ordered Hf₀.₅Zr₀.₅TiP (I4mm, tetragonal) by DFT-r2SCAN => crystallographic density D_x 7.28 g/cm3, decomposition energy ΔE_d (compound minus competing phases) 9 meV per atom, cohesive energy (E_coh) 5.94 eV atom⁻¹, DOS at E_F 0.42 per eV per atom
Ca2Zn15Ga2 (R-3m) by DFT-r2SCAN => crystallographic density D_x 6.56 g/cm3, decomposition energy ΔE_d (compound minus competing phases) 38 meV per atom, cohesive energy (E_coh) 1.89 eV atom⁻¹, DOS at E_F 0.22 per eV per atom
Sr32ScV7N32 (P1) by DFT-r2SCAN => crystallographic density D_x 4.50 g/cm3, decomposition energy ΔE_d (compound minus competing phases) 27 meV per atom, cohesive energy (E_coh) 4.53 eV atom⁻¹
AuSrBaSi₃ (Fmmm, orthorhombic) by DFT-r2SCAN => crystallographic density D_x 5.61 g/cm3, decomposition energy ΔE_d (compound minus competing phases) 6 meV per atom, cohesive energy (E_coh) 4.21 eV atom⁻¹, DOS at E_F 0.13 per eV per atom
Bi4Ru6O19 (R3), no spin by DFT-r2SCAN => crystallographic density D_x 8.01 g/cm3, cohesive energy (E_coh) 4.61 eV atom⁻¹, DOS at E_F 0.387 per eV per atom
RuLuB₂ (Pnma, orthorhombic) by DFT-PBEsol => crystallographic density D_x 10.61 g/cm3, decomposition energy ΔE_d (compound minus competing phases) -22 meV per atom, DOS at E_F 0.60 per eV per atom
DyBiTe3 (R3m) by HSE06+D3 => crystallographic density D_x 7.85 g/cm3, decomposition energy ΔE_d (compound minus competing phases) 46 meV per atom
CdZr₃ (Pm3̄m, cubic), NSP calculation by r2SCAN+rVV10 => crystallographic density D_x 7.35 g/cm3, cohesive energy (E_coh) 4.90 eV atom⁻¹, DOS at E_F 0.721 per eV per atom
MoCd8Zn7Si16P32 (I-4) by DFT-r2SCAN => crystallographic density D_x 3.73 g/cm3
scheelite-type SrMoO4 (I41/a) by r2SCAN+U => crystallographic density D_x 4.69 g/cm3, decomposition energy ΔE_d (compound minus competing phases) -251 meV per atom [measured: density = 4.701 g/cm³ (tetragonal, 298 K)]
V₂Cd₃O₈ (Cmce, orthorhombic) by DFT-r2SCAN => crystallographic density D_x 5.43 g/cm3, decomposition energy ΔE_d (compound minus competing phases) 1 meV per atom, cohesive energy (E_coh) 4.75 eV atom⁻¹
Zr4CuAl (P4/mmm) by DFT-r2SCAN => crystallographic density D_x 6.30 g/cm3, decomposition energy ΔE_d (compound minus competing phases) 65 meV per atom, cohesive energy (E_coh) 5.24 eV atom⁻¹, DOS at E_F 0.83 per eV per atom
Ni₂Te (P3̄m1, trigonal) by r2SCAN+rVV10 => crystallographic density D_x 7.98 g/cm3, decomposition energy ΔE_d (compound minus competing phases) 18 meV per atom, cohesive energy (E_coh) 4.20 eV atom⁻¹, DOS at E_F 0.61 per eV per atom
AcTiGe3 (P63/mmc) by DFT-r2SCAN => crystallographic density D_x 7.62 g/cm3, decomposition energy ΔE_d (compound minus competing phases) -38 meV per atom, cohesive energy (E_coh) 4.70 eV atom⁻¹, DOS at E_F 0.26 per eV per atom
tetradymite (Bi₁₄Te₁₃S₈) by r2SCAN+rVV10 => crystallographic density D_x 7.23 g/cm3, decomposition energy ΔE_d (compound minus competing phases) 17 meV per atom, cohesive energy (E_coh) 2.98 eV atom⁻¹
paralstonite Ba₀.₅Ca₀.₅CO₃ by DFT-r2SCAN => crystallographic density D_x 3.70 g/cm3, decomposition energy ΔE_d (compound minus competing phases) 0 meV per atom, cohesive energy (E_coh) 6.08 eV atom⁻¹ [measured: density = 3.62 g/cm³ (paralstonite, X-ray density, X-ray cell)]
Zn₂IrCa₃ (Pnma, orthorhombic) by DFT-r2SCAN => crystallographic density D_x 4.82 g/cm3, decomposition energy ΔE_d (compound minus competing phases) -8 meV per atom, cohesive energy (E_coh) 3.10 eV atom⁻¹, DOS at E_F 0.56 per eV per atom
hcp Tl, NSP calculation by r2SCAN+rVV10 => crystallographic density D_x 11.69 g/cm3, cohesive energy (E_coh) 2.35 eV atom⁻¹, DOS at E_F 0.393 per eV per atom [measured: Tl (P63/mmc): cohesive energy = 1.87 eV per atom (sublimation energy); Tl (hcp, P63/mmc): density = 11.85 g/cm³ (298 K)]
IrHfCa (P4/nmm, tetragonal) by DFT-r2SCAN => crystallographic density D_x 9.31 g/cm3, decomposition energy ΔE_d (compound minus competing phases) 27 meV per atom, cohesive energy (E_coh) 5.86 eV atom⁻¹, DOS at E_F 1.02 per eV per atom
NbTeS (R3m, rhombohedral) by r2SCAN+rVV10 => crystallographic density D_x 6.00 g/cm3, decomposition energy ΔE_d (compound minus competing phases) 79 meV per atom, cohesive energy (E_coh) 4.99 eV atom⁻¹, DOS at E_F 0.50 per eV per atom
IrBaO₂ (Cmcm, orthorhombic) by DFT-r2SCAN => crystallographic density D_x 8.69 g/cm3, decomposition energy ΔE_d (compound minus competing phases) 111 meV per atom, cohesive energy (E_coh) 5.47 eV atom⁻¹, DOS at E_F 0.25 per eV per atom
Dy3NSe3 (Pnma) by r2SCAN+rVV10 => crystallographic density D_x 7.67 g/cm3, decomposition energy ΔE_d (compound minus competing phases) -3 meV per atom
CaB₁₂ (Fm3̄m, cubic) by DFT-r2SCAN => crystallographic density D_x 2.67 g/cm3, cohesive energy (E_coh) 6.02 eV atom⁻¹, DOS at E_F 0.013 per eV per atom
Zn₂CuLi₂ (R3̄m, rhombohedral) by DFT-r2SCAN => crystallographic density D_x 5.24 g/cm3, decomposition energy ΔE_d (compound minus competing phases) 7 meV per atom, cohesive energy (E_coh) 2.16 eV atom⁻¹, DOS at E_F 0.25 per eV per atom